Simulation summary

At the DFT (r2SCAN) level, AlAs (space group F-43m) (in biaxial tension in (100), equal strains in the plane, free along its normal) shows an interatomic distance of the most elongated Al-As neighbor pair at 10% applied biaxial strain of 2.545 Å, an interatomic distance of the most elongated Al-As neighbor pair at 12% applied biaxial strain of 2.564 Å, an interatomic distance of the most elongated Al-As neighbor pair at 14% applied biaxial strain of 2.583 Å, an interatomic distance of the most elongated Al-As neighbor pair at 16% applied biaxial strain of 2.605 Å, an interatomic distance of the most elongated Al-As neighbor pair at 18% applied biaxial strain of 2.626 Å and an interatomic distance of the most elongated Al-As neighbor pair at 20% applied biaxial strain of 2.643 Å.